V6CSe2 (C2/m) was studied in PET-OMat-S (machine-learned potential), where its E_f equals -0.38 eV atom⁻¹.